First-principles data

rhombohedral Sc$_2$Zn$_{16}$Al (R3m, No. 160) was studied in r²SCAN, where its wavelength (dip in reflectance) equals 620 nm and its reflectance (dip in reflectance) equals 59 %. cubic Ca$_5$Pd$_6$Sn$_6$ (Im$\bar{3}$m, No. 229) was studied in r²SCAN, where its states at the Fermi level per eV per atom of its element (Ca 3d) equals 0.24, its states at the Fermi level per eV per atom of its element (Pd 4d) equals 0.18, its states at the Fermi level per eV per atom of its element (Sn 5s) equals 0.020 and its states at the Fermi level per eV per atom of its element (Sn 5p) equals 0.39. cubic CaNpF$_6$ (Fm$\bar{3}$m, No. 225) was studied in r2SCAN+U, where its mean Bader basin volume (Ca) equals 12.0 Å³, its mean Bader basin volume (Np) equals 17.0 Å³ and its mean Bader basin volume (F) equals 18.3 Å³. triclinic AuSbCl$_6$ (P$\bar{1}$, No. 2) was studied in r2SCAN+rVV10, where its nearest neighbours (Au–Cl) equals 2.31 Å and its nearest neighbours (Sb–Cl) equals 2.37 Å. Ti2Nb2Rh (I4/mmm) was studied in r²SCAN, where its shear modulus equals 55.1 GPa, its Young's modulus equals 149 GPa, its Poisson ratio equals 0.35, its density equals 7.83 g/cm³, its hydrostatic bulk modulus equals 170 GPa and its universal anisotropy index equals 0.14. hexagonal Zr$_6$ZnSn$_2$ (P$\bar{6}$2m, No. 189) was studied in r²SCAN, where its width of hyperbolic range equals 0.00 eV and its mean interband ε2 from 800 to 2500 nm equals 27. Within r2SCAN+rVV10, rhombohedral Sr$_3$Bi$_2$Se$_6$ (R$\bar{3}$m, No. 166) is found to have a bulk over shear modulus of 1.62, a longitudinal sound speed of 3.50 km/s, a transverse sound speed of 2.03 km/s, a mean sound speed of 2.26 km/s, a Debye temperature of 217 K and a minimum lattice thermal conductivity of 0.44 W/(m K). Within r2SCAN+rVV10 shifted to the HSE06 gap, triclinic C$_{18}$H$_{33}$N$_3$O$_5$ (P1, No. 1) is found to have an onset of direct absorption at 1 per μm of 6.29 eV, a computed onset above band gap of 0.03 eV, an onset of direct absorption at 10 per μm of 6.56 eV, a direct absorption at 589 nm of 0.00 per μm and an efficiency of an ideal solar cell 0.5 μm thick by direct absorption of 0.0 %. Within r²SCAN, vaterite calcium carbonate (C2/c, No. 15) is found to have a nearest neighbours (C–O) of 1.28 Å and a nearest neighbours (Ca–O) of 2.31 Å. Zr3PtP (Cmcm) was studied in r²SCAN, where its wavelength (dip in reflectance) equals 410 nm and its reflectance (dip in reflectance) equals 37 %. Mg4Au (I4/m) was studied in r²SCAN, where its interband ε2 (3 eV) equals 4.1 and its interband ε2 (5 eV) equals 1.1. cubic Tl$_4$CeU$_3$S$_{12}$ (Im$\bar{3}$m, No. 229) was studied in r2SCAN+rVV10, where its magnetic moment equals 0.00 μB per atom. Pd3In7 (Im-3m) was studied in r²SCAN, where its computed band gap equals 0.00 eV. Within r²SCAN, orthorhombic Gd$_3$Ru$_2$Ge$_3$ (Cmcm, No. 63) is found to have a states at the Fermi level per eV per atom of its element (Gd 5d) of 0.45, a states at the Fermi level per eV per atom of its element (Gd 4f) of 0.028, a states at the Fermi level per eV per atom of its element (Ru 4d) of 0.58, a states at the Fermi level per eV per atom of its element (Ge 4s) of 0.022 and a states at the Fermi level per eV per atom of its element (Ge 4p) of 0.20. Within r²SCAN, orthorhombic Ca$_3$AlSn$_2$ (Pnma, No. 62) is found to have a volume of 29.7 Å³ per atom. Within r²SCAN, tetragonal ZrRh$_4$In$_3$ (I4/mmm, No. 139) is found to have a states at the Fermi level per eV per atom of its element (Zr 4d) of 0.53, a states at the Fermi level per eV per atom of its element (Rh 4d) of 0.43, a states at the Fermi level per eV per atom of its element (In 5s) of 0.035 and a states at the Fermi level per eV per atom of its element (In 5p) of 0.23.